DFT results

With DFT (LDA), we obtain for In substituting for Ga (In_{Ga}) in intermetallic MnRh₆Ga (Pmmm) (1-in-4 replacement) (remark: doubtful: it includes the strain energy of another functional's geometry) a substitution energy of 0.83 eV. Calculations on Pt substituting for Ti (Pt_{Ti}) in InTi₂N MAX phase (1-in-16 replacement) with DFT (PBEsol) yield a substitution energy of 2.70 eV.